| Compound | System | Method | Result |
|---|---|---|---|
| p(2×2)-reconstructed Si(100) slab (initially adsorbate-free, tilted dimers) with HBr added at an areal density of 5.1 nm⁻² | recoil ejection of H from the surface, single recoil event of 3.932 eV, H knocked outward at 0° to the surface normal, starting 1.07 Å below the highest atom, 1 H-Si bond to the substrate, 1.18 nm² supercell at 0 K | r²SCAN molecular dynamics | sphere-integrated magnetic moment on the H after 84.98 fs 0.37 μ_B; sphere-integrated magnetic moment on the H after 96.96 fs 0.38 μ_B |
| p(2×2)-reconstructed Ge(100) slab (initially adsorbate-free, tilted dimers) with HCl added at an areal density of 3.1 nm⁻² | recoil ejection of H from the surface, single recoil event of 3.32 eV, H knocked outward at 0° to the surface normal, starting 0.52 Å below the highest atom, 1 H-Ge bond to the substrate, 1.28 nm² supercell at 0 K | r²SCAN molecular dynamics | sphere-integrated magnetic moment on the H after 2.27 fs 0.00 μ_B; sphere-integrated magnetic moment on the H after 5.33 fs 0.23 μ_B; sphere-integrated magnetic moment on the H after 9.97 fs 0.34 μ_B; sphere-integrated magnetic moment on the H after 16.59 fs 0.37 μ_B |